According to r2SCAN+rVV10, Ag4CuI5 [#82] (element: Ag) has a minimum phonon wavenumber over q = 0 optical modes and cell-doubling modes (r²SCAN with a dispersion correction) of 15 1/cm.